Simulation summary

H abstraction from adsorbed BH2OC(CH3)(CHC(CH3)(O)), giving BHOC(CH3)(CHC(CH3)(O))* + H*, on Ni(111) by harmonic transition-state theory on r2SCAN+rVV10//rev-vdW-DF2 (remark: the same calculation in rev-vdW-DF2 missed its lab check on barriers) → log10 of the forward rate constant in s⁻¹ (200 °C) 12.2, log10 of the forward rate constant in s⁻¹ (300 °C) 12.4, log10 of the forward rate constant in s⁻¹ (400 °C) 12.6, log10 of the backward rate constant in s⁻¹ (300 °C, per site at unit coverages) 9.7, log10 of the reaction probability per collision from the gas (300 °C) 0.0
reaction cyclo[CH(SiH3)CHCHCHCH]* → cyclo[CH(SiH2)CHCHCHCH]* + H* on Si-terminated C49-TiSi2(021) (axes a < c < b) by harmonic transition-state theory on RPBE//rev-vdW-DF2 → log10 of the forward rate constant in s⁻¹ (200 °C) 9.8, log10 of the forward rate constant in s⁻¹ (300 °C) 10.5, log10 of the forward rate constant in s⁻¹ (400 °C) 11.0, log10 of the backward rate constant in s⁻¹ (300 °C, per site at unit coverages) 9.3, log10 of the reaction probability per collision from the gas (300 °C) -9.1